r2SCAN+U+rVV10 run on Cu2BiO4 [I41/a], (213) surface plane finished: γ_surf = 1.30 J/m²
r²SCAN run on Pd6Y2B [Fm-3m], (111) surface plane finished: γ_surf = 1.22 J/m²
r²SCAN run on YNaSiO4 [Pnma] finished: density ρ = 3.69 g/cc, formation energy with respect to competing phases = -30 meV atom⁻¹, crystal binding energy relative to isolated atoms = 6.25 eV atom⁻¹
r²SCAN run on Ti6GaC [R-3] finished: Wulff shape elongation = 1, Wulff shape flatness = 1.01, Wulff area ratio A_{hkl}/A_total for the dominant form = 30 %, surface energy weighted by Wulff facet area fractions = 2.00 J/m², 5 nm particle formation energy = -0.138 eV atom⁻¹, particle sphericity from the Wulff construction = 0.96